First-principles data

## NbSSe (space group P-6m2), P-6m2 ordering, 5% unlike pairs
GFN1-xTB (tight binding) results
DOS within ~0.4 eV of E_F: 1.035 states/eV per atom
energy relative to the P3m1 ordering: 26.72 meV atom⁻¹

## Ti3Mo3Co7 (space group R3m), +0.75% isotropic strain within the (11-20) plane
PBEsol results
DOS within ~0.4 eV of E_F: 1.226 states/eV per atom
E_strained − E_unstrained: 1.786 meV atom⁻¹
average in-plane stress (tensile positive): 3.400 GPa